DFT results

| Formula | Symmetry | Theory | Result |
|---|---|---|---|
| MnPa6Cl15 (manganese protactinium chloride) | Fmm2 | r²SCAN+U+rVV10 | hole effective density of states (Nv) at 300 K 1.5e+20 per cm³; ΔE to next VB (same spin) 0.09 eV; depth of the opposite-spin valence-band top below the VBM 0.27 eV |
| CrO(AsO4) | P2_1/c | r²SCAN+U+rVV10 | hole effective density of states (Nv) at 300 K 3.9e+20 per cm³; ΔE to next VB (same spin) 0.00 eV; depth of the opposite-spin valence-band top below the VBM 0.55 eV |
| AcCr(PO4)2 | P-3 | r²SCAN+U | hole effective density of states (Nv) at 300 K 5e+20 per cm³; ΔE to next VB (same spin) 0.02 eV; depth of the opposite-spin valence-band top below the VBM 0.92 eV |
| CsMgMnCl6 | C2 | r²SCAN+U+rVV10 | hole effective density of states (Nv) at 300 K 3.6e+20 per cm³; ΔE to next VB (same spin) 0.56 eV; depth of the opposite-spin valence-band top below the VBM 0.65 eV |
| C4H12Cu3N20 | P-1 | r²SCAN+rVV10 | hole effective density of states (Nv) at 300 K 6.2e+20 per cm³; ΔE to next VB (same spin) 0.00 eV |
| GdDyCCl2 | P3m1 | r²SCAN+rVV10 | hole effective density of states (Nv) at 300 K 3.7e+20 per cm³; ΔE to next VB (same spin) 0.00 eV; depth of the opposite-spin valence-band top below the VBM 0.07 eV |
| Y2Ag2USe6 (yttrium silver uranium selenide) | P-1 | r²SCAN+rVV10 | hole effective density of states (Nv) at 300 K 2.6e+20 per cm³; ΔE to next VB (same spin) 0.01 eV; depth of the opposite-spin valence-band top below the VBM 0.45 eV |
| C30H28Cu2N6O12 | P-1 | r²SCAN+rVV10 | hole effective density of states (Nv) at 300 K 4.7e+20 per cm³; ΔE to next VB (same spin) 0.16 eV |
| elpasolite Rb2NaCrF6 | - | r²SCAN+U | hole effective density of states (Nv) at 300 K 3.3e+21 per cm³; ΔE to next VB (same spin) 0.00 eV; depth of the opposite-spin valence-band top below the VBM 2.19 eV |
| K3NpPu3S8 (potassium neptunium plutonium sulfide) | R-3m | r²SCAN+rVV10 | hole effective density of states (Nv) at 300 K 6.9e+19 per cm³; ΔE to next VB (same spin) 0.00 eV; depth of the opposite-spin valence-band top below the VBM 1.84 eV |
| LiAgNpBr6 | P-31c | r²SCAN+rVV10 | hole effective density of states (Nv) at 300 K 5.1e+20 per cm³; ΔE to next VB (same spin) 0.00 eV; depth of the opposite-spin valence-band top below the VBM 0.11 eV |
| Mg30ZnMnO32 (magnesium zinc manganese oxide) | P4/mmm | r²SCAN+U | hole effective density of states (Nv) at 300 K 1e+21 per cm³; ΔE to next VB (same spin) 0.00 eV; depth of the opposite-spin valence-band top below the VBM 1.68 eV |
| TlV5Se8 (thallium vanadium selenide) | Cm | DFT (r2SCAN) | hole effective density of states (Nv) at 300 K 1.1e+20 per cm³; ΔE to next VB (same spin) 0.13 eV; depth of the opposite-spin valence-band top below the VBM 0.49 eV |
| Na2NpCl5 (sodium neptunium chloride) | Cmcm | r²SCAN+rVV10 | hole effective density of states (Nv) at 300 K 1.5e+21 per cm³; ΔE to next VB (same spin) 0.00 eV; depth of the opposite-spin valence-band top below the VBM 2.38 eV |
| CaAgCrF6 (calcium silver chromium fluoride) | P-31c | r²SCAN+U | hole effective density of states (Nv) at 300 K 8.4e+20 per cm³; ΔE to next VB (same spin) 0.00 eV; depth of the opposite-spin valence-band top below the VBM 0.15 eV |
| C20H40CoN4O12 | P-1 | r²SCAN+rVV10 | hole effective density of states (Nv) at 300 K 6.5e+20 per cm³; ΔE to next VB (same spin) 0.06 eV; depth of the opposite-spin valence-band top below the VBM 0.67 eV |
| CaIrF6 (calcium iridium fluoride) | Fm-3m | DFT (r2SCAN) | hole effective density of states (Nv) at 300 K 1.1e+21 per cm³; ΔE to next VB (same spin) 0.00 eV; depth of the opposite-spin valence-band top below the VBM 0.26 eV |
| LiMnFeO4 | Imma | r²SCAN+U | hole effective density of states (Nv) at 300 K 3.3e+19 per cm³; ΔE to next VB (same spin) 0.23 eV; depth of the opposite-spin valence-band top below the VBM 0.99 eV |
| PbGa2UBr8 (lead gallium uranium bromide) | P2/m | r²SCAN+U | hole effective density of states (Nv) at 300 K 8.8e+19 per cm³; ΔE to next VB (same spin) 0.16 eV; depth of the opposite-spin valence-band top below the VBM 0.01 eV |
| Cu7V6O19 | P-1 | r²SCAN+U | hole effective density of states (Nv) at 300 K 5e+20 per cm³; ΔE to next VB (same spin) 0.00 eV; depth of the opposite-spin valence-band top below the VBM 0.01 eV |
| Rb3La3PuO8 (rubidium lanthanum plutonium oxide) | R-3m | DFT (r2SCAN) | hole effective density of states (Nv) at 300 K 2.7e+20 per cm³; ΔE to next VB (same spin) 0.01 eV; depth of the opposite-spin valence-band top below the VBM 1.82 eV |
| Cs2LiNpBr6 (cesium lithium neptunium bromide) | Fm-3m | r²SCAN+rVV10 | hole effective density of states (Nv) at 300 K 7.1e+20 per cm³; ΔE to next VB (same spin) 0.00 eV; depth of the opposite-spin valence-band top below the VBM 1.97 eV |
| SrPuBr6 (strontium plutonium bromide) | R-3 | r²SCAN+rVV10 | hole effective density of states (Nv) at 300 K 9.9e+19 per cm³; ΔE to next VB (same spin) 0.09 eV; depth of the opposite-spin valence-band top below the VBM 0.37 eV |
| K2Co(CO3)2·4H2O | P2_1/c | r²SCAN+U+rVV10 | hole effective density of states (Nv) at 300 K 1.1e+21 per cm³; ΔE to next VB (same spin) 0.00 eV; depth of the opposite-spin valence-band top below the VBM 0.11 eV |